compound	space group	case	method	remark	result	measured
Mo2 Ru1	I4/mmm	-	MACE-MPA-0 (machine-learned potential)	-	V/N 15 Å3/atom	-
Al1 Co1 Mo1 Ti1	F-43m	-	EAM (force field)	-	bulk modulus K 117 GPa	-
SnSi3O8	P3m1	-	rigid-ion Morse (force field)	-	lowest optical-branch frequency at the BZ center (negative for an imaginary mode) -169.3 cm^-1	-
tungsten trisulfide	P4/ncc	-	GGA-PBEsol	doubtful	hole effective mass (harmonic mean over directions) 1.674 mₑ	-
Au1 Hf3 Zn2	P-3m1	+3% uniaxial strain along [0001], other dimensions held	GGA-PBEsol	-	⟨dNN⟩ 2.863 Å; d_min(Au–first shell) 2.877 Å; longest Au–X distance (X = first-shell neighbor) 2.948 Å	-
C1 Ge1 O4	F-43m	-	PBE+U	-	ε(0) 7	-
magnesium antimonide	P-3m1	-	PBEsol+SOC	-	theoretical band gap 0.0 eV	band gap = 0.82 eV (α, 298 K)
ordered Ga0.5Al0.5N	P3m1	-	PET-OMAD-S (machine-learned potential)	-	ΔHf -1.0 eV atom⁻¹	-
PbCaZr2O6	P4/mmm	-	r²SCAN	-	density 6.167 g/cm^3; ⟨dNN⟩ 2.229 Å; a-axis lattice constant 4.135 Å; c lattice constant 8.279 Å; average distance from the Pb site to its 12 nearest neighbors 2.966 Å	-
Co1 Cu2 Ti1	P4mm	at 4.5 GPa	GGA-PBE	-	density of states at the Fermi energy 0.454 states/eV per atom	-
Nb1 Sb1 Te4	P-6m2	-	PBE+D3(BJ)	-	ΔHf -0.2 eV atom⁻¹	-
SnSi2Ge3	C222	-	GGA-PBEsol	-	longest Ge–X distance (X = first-shell neighbor) 2.594 Å	-
Bi1 O10 Ta1 V2	Pm	-	GGA-PBE	-	a-axis lattice constant 3.999 Å; unit-cell edge length b 3.835 Å; c lattice constant 12.82 Å; density 5.505 g/cm^3; ⟨dNN⟩ 1.836 Å; lattice angle β of the conventional cell 90.20 deg	-
rutile iron(II) fluoride	-	+1% uniaxial strain along [100]	GGA-PBE	-	c lattice constant 3.341 Å; density 4.161 g/cm^3; ⟨dNN⟩ 1.999 Å; d_min(F–first shell) 1.999 Å; longest F–X distance (X = first-shell neighbor) 2.148 Å; mean ε_trans -0.405 %	unstrained FeF2 (rutile type, P42/mnm): a = 4.68, c = 3.28 Å; unstrained FeF2 (rutile, P42/mnm): density = 4.28 g/cm³
InB2P2As	I-4m2	-	GGA-PBEsol	doubtful	N(E) within ~0.2 eV of EF 0.037 states/eV per atom	-
Hg1 Mg2 Se3	P-3m1	on the lattice of PbMg2Se3	GGA-PBE	-	⟨dNN⟩ 2.855 Å; average distance from the Hg site to its 6 nearest neighbors 2.960 Å	-